First-principles data

crystal, symmetry, case, functional, remark, result
HfIr3, Pm-3m, "(111) surface, ending in HfIr3 over HfIr3", r²SCAN, -, tensile surface stress averaged over directions 2.5 N/m
Pr₄Na₅Si₄O₁₆F, "I-4, no. 82", Zr atom occupying a Pr lattice site, r2SCAN with HSE06 band edges, further charges may be stable, unpaired electrons outside 4f shells (charge +1) 0.00; unpaired electrons outside 4f shells (charge 0) 1
RbZn₄B₃O₉, "P2/c, no. 13", "Si atom occupying a B lattice site, at (x, y, z) = (0.19, 0.15, 0.95), Wyckoff 4g", HSE, -, transition level above valence band (+1/-1) 3.55 eV; transition level below conduction band (+1/-1) 1.21 eV
SnPF₇, "P1, no. 1", "S atom occupying a F lattice site, 1a (0.03, 0.95, 0.43), allowed μ_i giving the lowest defect ΔH_f", r2SCAN+rVV10 with HSE06 band edges, further charges may be stable, formation energy with Fermi level in mid gap 1.48 eV
Pd2AuBi, Fm-3m, "(110) surface, ending in Pd2AuBi over Pd2AuBi", r²SCAN, -, surface energy 0.80 J/m2
(0001) AlFe₄VSi₂ surface, "R-3m, no. 166", "terminated by half a layer of Fe, with Al beneath, from the bulk band edges", r²SCAN, -, electron affinity 3.78 eV
MoS0.229Se1.771, R3m, random alloy, HSE, -, "gaps to the conduction edge at other points (near k = (0.33, 0.34, 0.5)) 1.50 eV; gaps to the conduction edge at other points (near k = (0.33, 0.33, 0)) 1.51 eV"
CaMoO₄ (calcium molybdenum oxide), "I4₁/amd, no. 141", "(101)-oriented surface, Ca-terminated, with 2 O beneath", r²SCAN, -, computed gap at face 4.05 eV